Simulation summary

At the r²SCAN level, melt-quenched amorphous AsSe (atomic ratio As:Se = 15:85) (remark: a learned potential made the glass) shows a static dielectric constant of 9.398.

According to r²SCAN+rVV10, amorphous Sn56Zn38Zr6 oxide (remark: a learned potential made the glass) has a density of 6.28 g/cm³.